Simulation summary

According to SevenNet-l3i5 (machine-learned potential), Cr3Ru (space group P4/mmm, tetragonal) (remark: doubtful: it relaxed to a cell whose proportions differ from the given one's by over 8%) has a G_H of 58.46 GPa, a Young's modulus (Voigt–Reuss–Hill average) of 161.2 GPa, an elastic stiffness constant C11 of 274.0 GPa, an elastic stiffness constant C12 of 214.4 GPa, an elastic stiffness constant C13 of 193.5 GPa and an elastic stiffness constant C33 of 253.2 GPa.